DFT results

With hybrid DFT (HSE06), we obtain for Sr4Cu4SOSe2F4 in No. 107 (remark: doubtful: the cell and its end members may not have kept one structure) a ΔE_mix vs. P4mm Sr2Cu2SSeF2 and P4mm Sr2Cu2OSeF2 of 2.947 meV/atom.